Computed values

formula  system  method  remark  result
oxygen vacancy (V_O) close to the interface between amorphous HfO2 and amorphous Al2O3  5.5 Å into the a-HfO2 from interface 1  r2SCAN  one site in one model; a metastable level in HSE06; the glass itself may hold the carrier; a lower structure may be missing; the same calculation in HSE06 missed its lab check  E(+2/+1) − E_V, with E_V of amorphous HfO2 3.79 eV
amorphous In-Zn mixed oxide with a molar In-to-Zn ratio of 1:2  O atom (bonded to 2 In and 2 Zn at 1.96 to 2.24 Å), quenched sample no. 3, free of defects  r2SCAN  such values missed their lab check; a learned potential made the glass  ¹⁷O quadrupolar coupling constant C_Q 2.74 MHz; η_Q 0.87
monoclinic hafnia  Si incorporated on the Hf sublattice adjacent to W incorporated on the Hf sublattice, charge -2, spin 1, about C1 symmetry, nucleus: Hf with 7 O at 2.07 to 2.22 Å, 3.16 Å from the atom with the most spin  HSE06  hardly checked against measurements for such a metal; may be spin-contaminated; the isotropic part lacks core polarization  Hf-177 isotropic HFCC 10.9 MHz; ¹⁷⁷Hf dipolar HFC A_dip (A∥ = A_iso + 2A_dip) 0.17 MHz
bilayer of GaSe-type Ga2SSe (Se-Ga-Ga-S from the bottom) on PtSe2 in AbC CaaC stacking  stacking order: bottom → top, anions: uppercase, in-plane lattices: strained to match  optB86b-vdW  not checked against measurements  ΔV (top vacuum − bottom vacuum) -167.9 mV